[revPBE] Cr2Te3 [R-3]: N(E) within ~0.4 eV of EF = 0.336 states/eV per atom, near-EF spin polarization = 78.11 %, maximum atom-resolved spin moment = 3.002 μ_B [measured: Cr2Te3 (P-31c): ordered moment 2.1 μB (for Cr, neutron diffraction)]